First-principles data

Calculations on lithium manganese nitride (Li17MnN6) (Immm) with r2SCAN meta-GGA yield a 5 nm particle formation energy of -0.382 eV/atom.
With r2SCAN+rVV10, we obtain for potassium sulfide (K2S11) (C2) a 5 nm particle formation energy of -0.298 eV/atom.